{"formula": "titanium disilicide", "sg": "#63", "case": "bound Cl–vacancy pair, with the vacancy on the Ti site,, Cl at a site neighboring 8 Si", "xc": "r²SCAN", "remark": "not checked against measurements", "interstitial Cl–vacancy binding energy without zero-point correction (positive = attractive) [eV]": 2.92, "binding energy Eb between the vacancy and the Cl interstitial (zero-point vibrations included, positive if binding is favourable) [eV]": 2.96}